| compound | symmetry | case | theory | remark | result |
|---|---|---|---|---|---|
| Ag2SnSe3(010) surface | Imm2 | film 6.3 angstroms in thickness | r2SCAN | - | electron affinity 4.94 eV |
| Ag3PSe4 | Pmn21 | Bi substituting for Se (site 1 of 3), 1 in 16 | PET-OMat-S (machine-learned potential) | - | substitution energy 1.11 eV |
| In3AlO6 | P-6m2 | - | SevenNet-0 (machine-learned potential) | - | elastic constant C44 61.40 GPa; Poisson's ratio (Hill average) 0.349; longitudinal speed of sound in a polycrystal 6.154 km/s; transverse speed of sound in a polycrystal 2.962 km/s; elastic Debye temperature 425.3 K |
| AuAgIn4(101) surface | P4/mmm | film 15.1 angstroms in thickness | OFR2 | doubtful: it includes the strain energy of another functional's geometry | surface energy 0.66 J/m2 |